DFT results

- MoZn₄In₇Sn₄Sb₁₅Br(100) [P1]: r2SCAN+rVV10 surface energy γ 0.56 J m-2
- Ca₅Al₂(101) [Ibam]: r²SCAN surface energy γ 0.64 J m-2
- Ti₂AsTe(0001) [P6̄m2]: r²SCAN surface energy γ 0.87 J m-2
- TlAgMgCdSe₄(102) [P4̄2c]: r²SCAN surface energy γ 0.38 J m-2